Simulation summary

1. (010)-oriented osmium diselenide surface (Pnnm), film 6.0 angstroms in thickness: PW91 (remark: doubtful: it includes the strain energy of another functional's geometry) surface energy γ 1.10 J/m2